Computed values

Formula; System; Functional; Remark; Energy of the transition state less that on the clean surface, both relative to the gas [eV]
reaction Ru(CH2CHCHCH2)(PhEt)* + O* → Ru(CH2CHCHCH)(PhEt)* + OH* on Ru(0001) precovered with 7.5 O per nm²; 1.59 nm² cell, PhEt: ethylbenzene; r²SCAN+rVV10//rev-vdW-DF2; "the same calculation in rev-vdW-DF2 missed its lab check on clean surfaces' barriers; the barrier may be far too high, as the path may not begin at the reactant's lowest pose; the clean surface's cell may differ in width"; 2.12
SiH4* → SiH3* + H* elementary reaction on Si-terminated PtSi ((011) facet, axes b < a < c) with an Cl precoverage of 6.3 per nm²; supercell area of 1.58 nm²; RPBE//rev-vdW-DF2; "the surface itself rearranges; it binds differently on the clean surface"; 0.43